First-principles data

Ca3PbF8 [P4/mmm, tetragonal], shear strain of +3.6% between the [110] and [001] directions
functional: GGA-PBE
conduction-band effective mass: 1.39 mₑ

ordered Ge0.5Si0.5O2 [P321, trigonal], at 3 GPa
functional: BLYP
conduction-band effective mass: 0.57 mₑ

Pb3HfF10 [Pmmm, orthorhombic]
functional: BLYP
conduction-band effective mass: 0.47 mₑ

KScSn2O6 [Amm2]
functional: r²SCAN
conduction-band effective mass: 0.24 mₑ

LuGaO3 [C2/m, monoclinic]
functional: GGA-PBEsol
conduction-band effective mass: 0.34 mₑ

ordered W0.5Mo0.5O3 [Cmm2, orthorhombic], +2% [100] uniaxial strain
functional: vdW-DF-C09
remark: doubtful
conduction-band effective mass: 0.47 mₑ

Li2SiO3 (dilithium metasilicate) [Cmc21, orthorhombic]
functional: GGA-PBE
conduction-band effective mass: 0.54 mₑ

LaLuAl2O6 [P4/mmm, tetragonal], at 1.5 GPa
functional: GGA-PBE
conduction-band effective mass: 0.54 mₑ

BaMg2P2 [P-3m1, trigonal], +2.25% biaxial strain in (0001), no Poisson relaxation
functional: r²SCAN
conduction-band effective mass: 0.40 mₑ

YIn2AlN4 [Pm, monoclinic]
functional: GGA-PBEsol
conduction-band effective mass: 0.14 mₑ

ZrHf3O8 [P2/m]
functional: GGA-PBEsol
remark: doubtful
conduction-band effective mass: 0.88 mₑ

InSe, sheet, +1.5% biaxial strain in its plane
functional: MS2
conduction-band effective mass: 0.19 mₑ